Calculated properties

According to r2SCAN, a Ga atom (bonded to 4 O; 3.71 Å from the defect) at an O vacancy holding two H (charge +2; as one H on metal and a hydroxyl; the missing O was bonded to 3 In and 1 Ga; nearest metals In at 2.1 Å, In at 2.2 Å, Ga at 2.3 Å, In at 2.4 Å and Ga at 3.4 Å) in amorphous-phase InGaZnO₄ (remark: not checked against measurements; a learned potential made the glass; without the cell's charged background, about 0.2 eV higher per unit of positive charge; with the core hole its sign may differ) has a Ga 1s XPS binding energy shift (initial-state approximation) referenced to the mean of all Ga sites in the defect-free film of -0.16 eV and an initial-state gallium 1s core-electron binding energy minus that of the same atom without the defect of -0.10 eV.